Computed values

r2SCAN+U gives SrMgVF6 [P-31c] a modulus of elasticity in shear of 27.9 GPa, an E of 74.1 GPa, a ν of 0.33, a volumetric mass density of 3.59 g/cm^3, a modulus of hydrostatic compression of 71.2 GPa and a universal anisotropy index A^U of 1.1.
r2SCAN shifted to the HSE06 gap predicts that Na5PuO5 [C2/m] has a real part of the refractive index for E ∥ b at 589 nm of 1.76, a refractive index along the a axis at 589 nm of 1.82 and a RI (λ = 589 nm, ⊥ ab plane) of 1.84.
DFT (r2SCAN) gives Ag2Ba [I41/amd, #141] a number of electrons in occupied 5p states per Ba atom of 6.0, a DOS-weighted average of E − EF over occupied Ba 5p states of -14.28 eV, a number of electrons in occupied 4d states per Ag atom of 9.9 and a DOS-weighted average of E − EF over occupied Ag 4d states of -4.91 eV.
r2SCAN+U gives Ca2AlWO6 [P21/c] a site-resolved magnetic moment (W) of 0.43 Bohr magnetons.
DFT (r2SCAN) predicts that Ag4Au3Zn4 [Imm2] has a R at λ = 450 nm of 72 %, a R at λ = 550 nm of 78 %, a R at λ = 633 nm of 80 % and a R at λ = 650 nm of 81 %.
r2SCAN+rVV10 gives Cs3HoSb2 [Ibam, #72] a CBM effective mass of 0.53 m₀.
DFT (r2SCAN) gives BaGa2In6 [P4/mmm, #123] a (ρλ)_max (worst transport axis) of 21.7 ×10⁻¹⁶ Ω m².
DFT (r2SCAN) predicts that Cu6InMg [Amm2, #38] has a ħω_p (intraband, unscreened) of 7.27 eV, a lowest principal unscreened plasma frequency of 6.48 eV, a ħω of the lowest plasmon of 12.04 eV, a plasmonic FOM (−Re ε/Im ε) at 633 nm of 3.0, a solar-weighted absorptance of an optically thick sample of 21 % and a fraction of daylight transmitted by a 10-nm-thick film of 46 %.
r2SCAN shifted to the HSE06 gap predicts that jamesonite FePb4S14Sb6 has a real part of the refractive index for E ∥ b at 589 nm of 3.13, a n (λ = 589 nm, E nearly ⊥ ab) of 3.39 and a n(589 nm) at 4° from the a axis of 3.54.
DFT (r2SCAN) predicts that GaZn5 [P4/mmm, #123] has a (ρλ)_max (worst transport axis) of 8.47 ×10⁻¹⁶ Ω m².
DFT (r2SCAN) predicts that Ag2Ga4Sc3 [C2/m, #12] has a reflectance dip wavelength of 420 nm and a reflectance R(λ_dip) of 46 %.
r2SCAN with spin–orbit coupling predicts that AuPb4Rb3 [Pmmn, #59] has a SOC-corrected r2SCAN band gap of 0.58 eV.
DFT (r2SCAN) predicts that AlPdTi4 [P4/mmm, #123] has a Ti 3d PDOS at EF (states/eV/Ti atom) of 0.67, a Pd 4d PDOS at EF (states/eV/Pd atom) of 0.20 and an Al 3p PDOS at EF (states/eV/Al atom) of 0.23.
DFT (r2SCAN) predicts that MnSiTa4 [P4/mcc, #124] has an average QTAIM charge of Ta of 0.60 e, an average QTAIM charge of Mn of -1.05 e and an average QTAIM charge of Si of -1.36 e.
r2SCAN+rVV10 gives La3RuTe2 [I4/mmm, #139] an absorption cross section per unit volume of a small sphere in water from 400 to 700 nm of 7.4 μm²/μm³ and an absorption cross section per unit volume of a small sphere in water from 700 to 1350 nm of 9.8 μm²/μm³.
r2SCAN+rVV10 predicts that Ra2SeTe [R-3m, #166] has a number of electrons in occupied 5s states per Te atom of 1.9, an occupied Te 5s band centre relative to the VBM of -9.07 eV, a number of electrons in occupied 5p states per Te atom of 5.4, an occupied Te 5p band centre relative to the VBM of -0.68 eV, a number of electrons in occupied 4p states per Se atom of 5.5 and an occupied Se 4p band centre relative to the VBM of -1.05 eV.